According to r2SCAN, a substitutional Pd impurity at the Pt site (PdPt) in L12 MnPt3 (substituted fraction x = 1/24) has a N(E) within ~0.4 eV of EF of 0.666 states/eV per atom, a spin polarization ratio near the Fermi energy of 12.73 %, a total spin moment ms of the cell of 35.12 Bohr magnetons and a maximum site-projected spin moment of 3.991 Bohr magnetons. At the PBEsol level, Pb substituting for Zr in Zr3O [P6322] (1 in 18) shows a N(E) within ~0.4 eV of EF of 0.684 states/eV per atom. According to BEEF-vdW, B substituting for N (next to 3 Hf, 2 Ti and 1 Zr) in Hf5ZrTi2N4 [P1] (1 in 12) has a N(E) within ~0.4 eV of EF of 0.483 states/eV per atom. According to PBEsol, a neutral native Ga interstitial (Ga(i)) in Ce2NiGa10 [I4/mmm] (supercell size: 26 atoms) has a N(E) within ~0.4 eV of EF of 1.457 states/eV per atom and a maximum site-projected spin moment of 0.557 Bohr magnetons. At the r2SCAN+rVV10 level, Cu substituting for Co (site 1 of 2) in Mn4RuCo3 [Pmmm] (1 in 12) shows a N(E) within ~0.4 eV of EF of 0.730 states/eV per atom, a spin polarization ratio near the Fermi energy of 62.13 %, a total spin moment ms of the cell of 63.03 Bohr magnetons and a maximum site-projected spin moment of 3.288 Bohr magnetons. According to r2SCAN, a substitutional Ir impurity at the Ni site (IrNi) in L12 Ni3Fe [Pm-3m] (substituted fraction x = 1/24) has a N(E) within ~0.4 eV of EF of 0.593 states/eV per atom, a spin polarization ratio near the Fermi energy of -54.95 % and a maximum site-projected spin moment of 3.219 Bohr magnetons. According to MS-B86bl, GaB3N2P2 [Cm] has a N(E) within ~0.4 eV of EF of 0.104 states/eV per atom. At the r2SCAN level, a substitutional Zr impurity at the Ca site (ZrCa) in Ca2MnPd3As4 [P-4m2] (substituted fraction x = 1/8) shows a N(E) within ~0.4 eV of EF of 0.353 states/eV per atom, a spin polarization ratio near the Fermi energy of 10.79 % and a maximum site-projected spin moment of 4.075 Bohr magnetons.